Computed values

Crystal & Space group & Case & Method & Remark & Result \\
\hline
Rh(CH3CH(CH2)CH3) adsorbed on Al/Rh-terminated RhAl(110) & - & - & optB88-vdW//rev-vdW-DF2 & the same calculation in rev-vdW-DF2 missed its lab check & formation energy (against Rh(s), CH4(g) and H2(g)) 2.79 eV \\
CH$_3$C(C)C(CH$_2$)CH$_2$* → CH$_3$C(C)C(CH)CH$_2$* + H* on Ru(10-15) & - & - & r²SCAN+rVV10//rev-vdW-DF2 & not checked against measurements & reaction energy (each species adsorbed separately) 0.15 eV \\
O-site N dopant in low-density a-InGaZnO$_4$ (5.53 g/cc) & - & on a host O site, original nearest neighbours Ga (1.81 Å), Ga (1.90 Å) and In (2.14 Å) & DD-PBE0 & a learned potential made the glass; not checked against measurements, and a related check on crystals missed; a single hole may be bound too weakly; one site in one model & transition level below conduction band (+1/0) 1.87 eV; transition level below conduction band (0/-1) 1.00 eV; transition level above valence band (+1/0) 1.77 eV; transition level above valence band (0/-1) 2.64 eV \\
(110) ZnF$_2$ surface & - & reaction Zn* + 2 F* + Al(CH3)3(g) → Zn vacancy + ZnF(CH3)(g) + AlF(CH3)2(g) at a top Zn atom (originally bonded to 5 F), 1.65 nm² supercell & ωB97M-V//r²SCAN+rVV10 & r2SCAN+rVV10 missed its lab check on which materials etch & overall reaction energy per atom removed 2.33 eV \\
polar orthorhombic (Pca21) ZrO2 with Ga on 6.25% of the cation sites and Nb on 6.25% of the cation sites & - & stress-free, one quasi-random Zr28Ga2Nb2O64 cell & r²SCAN+rVV10 & not checked against measurements & calculated band gap (counting any defect levels) 3.63 eV \\
MgO & Fm-3m & Nb on Mg's site, charge +3, no free-carrier scattering, 1e20 defects/cm³ & PBEsol (partly with r²SCAN force constants) + T-matrix and Boltzmann transport & the same calculation in r2SCAN missed its lab check on dopants that give free carriers; the defect's scattering is probably a little low & lattice thermal conductivity at 300 K (with only the defect's force-constant change) 41.8 W/(m K) \\
Cu & Fm-3m & unsupported 1.24-nm-thick nanosheet with (111) faces, made, 6 atomic layers thick, top surface covered by an ordered hydrogen overlayer at 9 atoms nm⁻², T = 300 K, current ∥ [10-1] & RPBE on rescaled r²SCAN geometries & not checked against measurements & ballistic conductance per width 12.5 G₀/nm; ballistic conductance per cross-sectional area 0.762 ×10¹⁵ S/m²; ratio to the bulk's ballistic conductance per area 0.681; ratio to the bulk's conductivity (at the same constant relaxation time) 0.480; ratio to the clean film's ballistic conductance (along the same crystal direction) 0.667 \\
monoclinic ZrO$_2$ & P2$_1$/c & point defect H$_{\mathrm{i}}$, charge 0, spin 1/2, about C1 symmetry, nucleus: Zr with 7 O at 2.08 to 2.26 Å, 3.24 Å from the atom with the most spin & DD-PBE0 on HSE06 geometries & hardly checked against measurements for such a metal; this charge is never the stable one; the orbital term is left out, and may be large; the isotropic part lacks core polarization & axial ⁹¹Zr hyperfine coupling b (A∥ = a + 2b) -5.95 MHz \\
polar orthorhombic (Pca21) ZrO2 with Ca on 3.12% of the cation sites, compensating vacancies on 1.56% of the O sites and uncompensated vacancies on 3.12% of the O sites & - & stress-free, one quasi-random Zr31CaO61 cell & r²SCAN+rVV10 & - & mean Born effective charge of Ca 2.74 e; mean Born effective charge of Zr 5.24 e; mean Born effective charge of O -2.71 e \\
neutral P atom interacting with a neutral Cs atom in vacuum & - & state: lowest found, energy reference: free atoms & scalar-relativistic PBE0 & not checked against measurements & interaction energy (0.6 Å apart) 888.0 eV; interaction energy (0.7 Å apart) 538.6 eV; interaction energy (0.8 Å apart) 342.7 eV; interaction energy (0.9 Å apart) 230.7 eV; interaction energy (1 Å apart) 161.1 eV; interaction energy (1.1 Å apart) 111.7 eV \\
Pca2₁ ZrO$_2$ with 3.12% Mg on cation sites, compensated by vacancies on 1.56% of O sites & - & Zr$_{31}$MgO$_{63}$ SQS (one configuration), (111) film strained biaxially by -1%, collective polarization reversal with role reversal of polar and spacer layers & r2SCAN meta-GGA & not checked against measurements & switching barrier 40.3 meV per formula unit; energy of the reversed state relative to the start, with the dopants left in place 22.5 meV per formula unit; spontaneous polarization (half the charge switched along c) 49.4 μC/cm² \\
interstitial H in amorphous In-Ga-Zn oxide (In:Ga:Zn = 1:1:2) & - & 162-atom sample no. 3 & r2SCAN meta-GGA & a learned potential made the glass; not checked against measurements; the RPA puts such levels lower in energy & transition level below conduction band (+1/-1, between each charge's most stable site, counting only the hydride at -1) -1.12 eV; transition level below conduction band (+1/-1, between each charge's most stable site) -0.97 eV \\